[the study of a defect (r²SCAN, against HSE06's band edges)] Cu2CdSnSe2S2 (C2, no. 5), Ni-for-Cu substitution: ΔE_f of the defect at midgap under optimal growth conditions for its formation = 0.45 eV
[r²SCAN+rVV10] Cs2CuVTe4 (C2/c, no. 15), spin-restricted: ρ_calc = 5.13 g cm⁻³, cohesive energy E_c = 3.33 eV/atom
[DFT (r2SCAN)] beta-barium tetraborate: formation energy per atom = -2.81 eV/atom
[DFT (r2SCAN)] Sr4Ga6O12(O2) (R3): hole self-trapping energy = 1.58 eV, hole polaron level depth (ε_pol − E_VBM) = 3.16 eV, depth of the small hole polaron state localised on oxygen = 3.16 eV
[DFT (r2SCAN)] NaLiZnTe2 (P3m1, no. 156): formation energy per atom = -0.92 eV/atom
[r²SCAN+D4] As2Se3 (P21212): compression modulus = 14 GPa [lab value: As2Se3 (amorphous): bulk modulus 14.37 GPa (298 K, adiabatic)]
[DFT (r2SCAN)] Rh4InSn3 (R3, no. 146): magnetization M = 0.00 μB/atom
[DFT (r2SCAN)] LiAuAl2 (Fm-3m, no. 225): ρ_calc = 7.19 g cm⁻³, energy above the convex hull of competing phases = 95 meV atom⁻¹, cohesive energy E_c = 3.43 eV/atom, DOS at the Fermi level = 0.17 per eV per atom
[hybrid DFT (HSE06)] Zn3Al2Sn3As8 (I-43m, no. 217): calculated minimum direct band gap = 0.92 eV
[r²SCAN+U] Ni10Co5O16 (R-3m, no. 166): formation energy per atom = -1.20 eV/atom
[DFT (r2SCAN)] NaBa4Lu3H6O6 (Im-3m, no. 229): magnetization M = 0.00 μB/atom
[DFT (r2SCAN)] HoScRe3Os (R3m, no. 160) (remark: 4f moments left out): magnetization M = 0.00 μB/atom
[r²SCAN+rVV10] Mg3Mn(BF4)8 (P2/m, no. 10): compression modulus = 19 GPa
[DFT (r2SCAN)] K2HgO2 (I4/mmm, no. 139): ρ_calc = 4.87 g cm⁻³, energy above the convex hull of competing phases = -224 meV atom⁻¹, cohesive energy E_c = 2.77 eV/atom
[the study of a defect (r²SCAN, against HSE06's band edges)] CuZnAlS3 (C2221), P on S's site: ΔE_f of the defect at midgap under optimal growth conditions for its formation = 0.01 eV
[r²SCAN+rVV10] NaGeSiN3 (Cc, no. 9): G = 84 GPa, tensile modulus = 216 GPa